Simulation summary

## MoNb<sub>2</sub>TaS<sub>8</sub> (space group #25), neutral vacant Nb site (site 1 of 2), supercell of 24 atoms
WC results
mean density of states in a window of roughly ±0.4 eV centred on E<sub>F</sub>: 0.511 states/eV per atom